Calculated properties

Be5 F24 Hg1 K9 Na3 (R3) by r2SCAN -> heat of formation -3.12 eV per atom
TcIrSi3 (P-4c2) by r2SCAN -> largest eigenvalue of κ_lat (r2SCAN, phonon BTE, T = 300 K) 4.99 W m-1 K-1
Ga2 Ge2 Ir2 Os1 Zn1(103) surface (P-4n2) by r2SCAN (remark: may be polar) -> surface formation energy 1.54 J m-2
Ac1 Al1 O3 (Pm-3m) by r2SCAN -> B_0 203 GPa